GGA-PBE predicts that a (001) slab of B33 ZrNi (Cmcm) (thickness t = 8.0 Å) has a surface energy per unit area of 1.86 J/m2. GGA-PBE predicts that a (110) slab of HfZrN<sub>2</sub> (P4/mmm) (thickness t = 6.9 Å) has a surface energy per unit area of 1.40 J/m2. GGA-PBE predicts that a (10-10) slab of hcp Pd (thickness t = 7.1 Å) (remark: doubtful: it includes the strain energy of another functional's geometry) has a surface energy per unit area of 1.35 J/m2. In the lab, Pd (fcc, Fm-3m) shows a mean surface energy of 2.1 J/m². MACE-MPA-0 (machine-learned potential) predicts that a (110) slab of Ti<sub>2</sub>AgZn (P4/mmm) (thickness t = 4.0 Å) has a surface energy per unit area of 1.36 J/m2.